Calculated properties

1. BaCo2P4 in I4/mmm, (110) surface: r2SCAN surface energy per unit area 0.69 J/m^2
2. wurtzite ZnS (10-10) surface: r2SCAN+rVV10 surface energy per unit area 0.64 J/m^2
3. Ga15AlHfSn7O40 in P1, (001) surface: r2SCAN surface energy per unit area 1.11 J/m^2
4. hexagonal LiSiB (21-30) surface in P-6m2, hexagonal: r2SCAN surface energy per unit area 1.04 J/m^2